Calculated properties

At the HSE06 hybrid DFT level, Gd2Ge2O7 (P1) shows a theoretical band gap of 5.21 eV. At the DD-r2SCANH with spin-orbit coupling level, SbAsSeS2 (P2_1/c) shows a theoretical band gap of 2.42 eV. According to HSE06 hybrid DFT, CaCO3·H2O (Cmcm) has a theoretical band gap of 6.38 eV. At the r2SCAN+rVV10 level, Hf3TiGe7TcF32 (P1) shows a theoretical band gap of 0.82 eV. At the r2SCANh level, Zn15SnS16 (I-43m) shows a theoretical band gap of 1.99 eV. At the HSE06 hybrid DFT level, rhombohedral NdAlO3 (remark: 4f levels left out) shows a theoretical band gap of 5.74 eV. According to r2SCAN+rVV10, Be4TeSe3 (I-42m) has a theoretical band gap of 2.69 eV. At the r2SCAN+rVV10 level, CsPt2Te3 (P-3m1) shows a theoretical band gap of 0.89 eV. At the r2SCAN meta-GGA level, Ni9Zn2Ga6Al (R-3) shows a theoretical band gap of 0.00 eV. At the HSE06 hybrid DFT level, NaLiSiB3 (P-3m1) shows a theoretical band gap of 2.02 eV. According to HSE06 hybrid DFT, ZrGe8Si3Se24 (P1) has a theoretical band gap of 2.05 eV. When As2Te2Se (amorphous) is measured, the optical gap is 0.89 eV (optical absorption edge). According to HSE06 hybrid DFT, As2Te2Se (R-3m) has a theoretical band gap of 0.75 eV.